Within r2SCAN, an O atom (bonded to 2 In and 1 Zn; 3.38 Å from the defect) at an O vacancy (charge 0; the missing O was bonded to 2 In and 1 Zn; nearest metals In at 1.7 Å, In at 2.2 Å, Zn at 2.4 Å, In at 3.0 Å and In at 3.1 Å) in a-InGaZnO (In:Ga:Zn = 2:1:3) (remark: not checked against measurements; a learned potential made the glass; with the core hole its sign may differ) is found to have an initial-state O 1s binding-energy shift (relative to its element's mean in the defect-free film) of -0.36 eV and an initial-state O 1s binding-energy shift (relative to the same atom without the defect) of 0.02 eV.

Within r2SCAN, an O atom (bonded to 2 Ga and 1 Zn; 3.86 Å from the defect) at an O vacancy (charge 0; the missing O was bonded to 2 Ga and 1 Zn; nearest metals Ga at 1.7 Å, Ga at 1.7 Å, Zn at 2.8 Å, Ga at 3.2 Å and Ga at 3.3 Å) in amorphous In-Ga-Zn oxide (In:Ga:Zn = 1:3:2) (remark: not checked against measurements; a learned potential made the glass; with the core hole its sign may differ) is found to have an initial-state O 1s binding-energy shift (relative to its element's mean in the defect-free film) of -0.27 eV and an initial-state O 1s binding-energy shift (relative to the same atom without the defect) of 0.01 eV.

Within r2SCAN, an O atom (bonded to 2 In and 1 Ga; 3.92 Å from the defect) at interstitial H (charge +1; as a hydroxyl; nearest metals In at 2.5 Å, Ga at 2.7 Å, In at 2.7 Å, In at 2.8 Å and Ga at 2.9 Å) in amorphous In-Ga oxide (In:Ga = 1:1) (remark: not checked against measurements; a learned potential made the glass; without the cell's charged background, about 0.2 eV higher per unit of positive charge; with the core hole its sign may differ) is found to have an initial-state O 1s binding-energy shift (relative to its element's mean in the defect-free film) of -0.50 eV and an initial-state O 1s binding-energy shift (relative to the same atom without the defect) of 0.06 eV.

Within r2SCAN, an O atom (bonded to 1 Ga and 2 Zn; 1.71 Å from the defect) at interstitial H (charge -1; as a hydroxyl; nearest metals Zn at 2.4 Å, Zn at 2.4 Å, Zn at 2.4 Å, Zn at 2.7 Å and Ga at 2.9 Å) in a-Ga-Zn-O (cation ratio Ga:Zn = 1:2) (remark: not checked against measurements; a learned potential made the glass; it may ionize in a larger cell; metals trap two of the electrons, and in HSE06 such forms are almost never as stable as charge +1; includes a lasting rearrangement of the glass; without the cell's charged background, about 0.2 eV higher per unit of positive charge; with the core hole its sign may differ) is found to have an initial-state O 1s binding-energy shift (relative to its element's mean in the defect-free film) of -0.39 eV and an initial-state O 1s binding-energy shift (relative to the same atom without the defect) of 0.30 eV.

An O atom (bonded to 2 In and 1 Ga; 3.26 Å from the defect) at an O vacancy (charge 0; the missing O was bonded to 2 In and 2 Ga; nearest metals Ga at 1.6 Å, Ga at 1.7 Å, In at 2.6 Å, In at 2.8 Å and Ga at 3.4 Å) in a-In-Ga-O (cation ratio In:Ga = 2:1) was studied in r2SCAN (remark: not checked against measurements; a learned potential made the glass; includes a lasting rearrangement of the glass; with the core hole its sign may differ), where its initial-state O 1s binding-energy shift (relative to its element's mean in the defect-free film) equals 0.15 eV and its initial-state O 1s binding-energy shift (relative to the same atom without the defect) equals -0.13 eV.

Within r2SCAN, an O atom (bonded to 1 Ga and 2 Zn; 3.79 Å from the defect) at interstitial H (charge -1; as a hydroxyl; nearest metals Ga at 2.2 Å, Ga at 2.5 Å, Zn at 2.6 Å, Zn at 2.6 Å and Zn at 2.9 Å) in amorphous Ga-Zn oxide (Ga:Zn = 1:5) (remark: not checked against measurements; a learned potential made the glass; it may ionize in a larger cell; metals trap two of the electrons, and in HSE06 such forms are almost never as stable as charge +1; without the cell's charged background, about 0.2 eV higher per unit of positive charge; with the core hole its sign may differ) is found to have an initial-state O 1s binding-energy shift (relative to its element's mean in the defect-free film) of -0.24 eV and an initial-state O 1s binding-energy shift (relative to the same atom without the defect) of 0.06 eV.

Within r2SCAN, an O atom (bonded to 3 In and 1 Zn; 3.50 Å from the defect) at interstitial H (charge +1; as a hydroxyl; nearest metals In at 2.6 Å, In at 2.6 Å, In at 2.6 Å, Ga at 2.7 Å and In at 2.8 Å) in a-InGaZnO (In:Ga:Zn = 3:1:1) (remark: not checked against measurements; a learned potential made the glass; includes a lasting rearrangement of the glass; without the cell's charged background, about 0.2 eV higher per unit of positive charge; with the core hole its sign may differ) is found to have an initial-state O 1s binding-energy shift (relative to its element's mean in the defect-free film) of -0.05 eV and an initial-state O 1s binding-energy shift (relative to the same atom without the defect) of 0.05 eV.

An O atom (bonded to 3 In and 1 Zn; 2.07 Å from the defect) at interstitial H (charge -1; as a hydroxyl; nearest metals Ga at 2.2 Å, Zn at 2.3 Å, In at 2.4 Å, In at 3.0 Å and In at 3.0 Å) in a-InGaZnO (In:Ga:Zn = 2:1:1) was studied in r2SCAN (remark: not checked against measurements; a learned potential made the glass; it may ionize in a larger cell; metals trap two of the electrons, and in HSE06 such forms are almost never as stable as charge +1; without the cell's charged background, about 0.2 eV higher per unit of positive charge; with the core hole its sign may differ), where its initial-state O 1s binding-energy shift (relative to its element's mean in the defect-free film) equals -0.22 eV and its initial-state O 1s binding-energy shift (relative to the same atom without the defect) equals 0.16 eV.

An O atom (bonded to 1 In, 1 Ga and 1 Zn; 2.66 Å from the defect) at an O vacancy with one H 2.4 Å away (charge -1; as H on metal; the missing O was bonded to 2 Ga and 1 Zn; the metals nearest to the vacant site are Zn at 1.4 Å, Ga at 1.4 Å, Ga at 2.0 Å, Zn at 3.4 Å and Zn at 3.7 Å) in amorphous InGaZnO4 cooled from the melt at 3 K/ps was studied in r2SCAN (remark: not checked against measurements; a learned potential made the glass; it may ionize in a larger cell; metals trap two of the electrons, and in HSE06 such forms are almost never as stable as charge +1; without the cell's charged background, about 0.2 eV higher per unit of positive charge; with the core hole its sign may differ), where its initial-state O 1s binding-energy shift (relative to its element's mean in the defect-free film) equals -0.35 eV and its initial-state O 1s binding-energy shift (relative to the same atom without the defect) equals -0.39 eV.

An O atom (bonded to 3 Ga; 2.63 Å from the defect) at an O vacancy (charge 0; the missing O was bonded to 3 Ga; nearest metals Ga at 1.4 Å, Ga at 1.6 Å, Ga at 2.6 Å, Ga at 3.3 Å and Ga at 3.3 Å) in a-Ga-Zn-O (cation ratio Ga:Zn = 5:1) was studied in r2SCAN (remark: not checked against measurements; a learned potential made the glass; includes a lasting rearrangement of the glass; with the core hole its sign may differ), where its initial-state O 1s binding-energy shift (relative to its element's mean in the defect-free film) equals 0.15 eV and its initial-state O 1s binding-energy shift (relative to the same atom without the defect) equals 0.17 eV.

An O atom (bonded to 1 In and 2 Ga; 2.85 Å from the defect) (the higher in shift of 2 such) at an O vacancy holding two H (charge +2; as one H on metal and a hydroxyl; the missing O was bonded to 3 Ga; nearest metals Ga at 2.0 Å, Ga at 2.1 Å, Ga at 2.3 Å, Ga at 2.8 Å and Ga at 3.1 Å) in a-In-Ga-O (cation ratio In:Ga = 1:2) was studied in r2SCAN (remark: not checked against measurements; a learned potential made the glass; without the cell's charged background, about 0.2 eV higher per unit of positive charge; with the core hole its sign may differ), where its initial-state O 1s binding-energy shift (relative to its element's mean in the defect-free film) equals 0.46 eV and its initial-state O 1s binding-energy shift (relative to the same atom without the defect) equals 0.31 eV.

An O atom (bonded to 2 Ga and 1 Zn; 3.18 Å from the defect) at an O vacancy (charge +2; the missing O was bonded to 3 Ga; nearest metals Ga at 1.8 Å, Ga at 1.8 Å, Ga at 2.3 Å, Zn at 3.3 Å and Zn at 3.4 Å) in a-Ga-Zn-O (cation ratio Ga:Zn = 1:1) was studied in r2SCAN (remark: not checked against measurements; a learned potential made the glass; includes a lasting rearrangement of the glass; without the cell's charged background, about 0.2 eV higher per unit of positive charge; with the core hole its sign may differ), where its initial-state O 1s binding-energy shift (relative to its element's mean in the defect-free film) equals 0.41 eV and its initial-state O 1s binding-energy shift (relative to the same atom without the defect) equals -0.03 eV.

An O atom (bonded to 2 In and 2 Zn; 2.77 Å from the defect) at interstitial H (charge +1; as a hydroxyl; nearest metals Ga at 2.4 Å, Ga at 2.5 Å, In at 2.6 Å, Ga at 2.7 Å and In at 3.0 Å) in a-InGaZnO (In:Ga:Zn = 1:2:1) was studied in r2SCAN (remark: not checked against measurements; a learned potential made the glass; without the cell's charged background, about 0.2 eV higher per unit of positive charge; with the core hole its sign may differ), where its initial-state O 1s binding-energy shift (relative to its element's mean in the defect-free film) equals -0.49 eV and its initial-state O 1s binding-energy shift (relative to the same atom without the defect) equals -0.09 eV.

Within r2SCAN, an O atom (bonded to 2 In and 2 Zn; 3.28 Å from the defect) at an O vacancy holding one H (charge -1; as H on metal; the missing O was bonded to 1 In and 2 Zn; nearest metals Zn at 1.8 Å, In at 1.9 Å, Zn at 1.9 Å, In at 3.1 Å and Ga at 3.5 Å) in amorphous In-Ga-Zn oxide (In:Ga:Zn = 3:1:2) (remark: not checked against measurements; a learned potential made the glass; it may ionize in a larger cell; metals trap two of the electrons, and in HSE06 such forms are almost never as stable as charge +1; without the cell's charged background, about 0.2 eV higher per unit of positive charge; with the core hole its sign may differ) is found to have an initial-state O 1s binding-energy shift (relative to its element's mean in the defect-free film) of -0.05 eV and an initial-state O 1s binding-energy shift (relative to the same atom without the defect) of -0.01 eV.

An O atom (neighbours Ga at 1.81 Å (which has 4 O), Ga at 1.86 Å (4 O), In at 2.12 Å (6 O); 2.06 Å from the defect) at an O vacancy (charge +2; the missing O was bonded to 1 In and 2 Ga; nearest metals Ga at 2.3 Å, Ga at 2.4 Å, In at 2.6 Å, Zn at 2.8 Å and Ga at 3.1 Å) in a-InGaZnO (In:Ga:Zn = 2:3:1) was studied in r2SCAN (remark: not checked against measurements; a learned potential made the glass; includes a lasting rearrangement of the glass; without the cell's charged background, about 0.2 eV higher per unit of positive charge; with the core hole its sign may differ), where its initial-state O 1s binding-energy shift (relative to its element's mean in the defect-free film) equals 0.45 eV and its initial-state O 1s binding-energy shift (relative to the same atom without the defect) equals 0.72 eV.

Within r2SCAN, an O atom (bonded to 1 In and 3 Zn; 2.70 Å from the defect) at an O vacancy (charge 0; the missing O was bonded to 3 In and 1 Zn; nearest metals In at 2.0 Å, Zn at 2.4 Å, In at 2.5 Å, In at 2.5 Å and In at 3.0 Å) in amorphous In-Ga-Zn oxide (In:Ga:Zn = 1:3:6) (remark: not checked against measurements; a learned potential made the glass; it may ionize in a larger cell; with the core hole its sign may differ) is found to have an initial-state O 1s binding-energy shift (relative to its element's mean in the defect-free film) of 0.57 eV and an initial-state O 1s binding-energy shift (relative to the same atom without the defect) of 0.29 eV.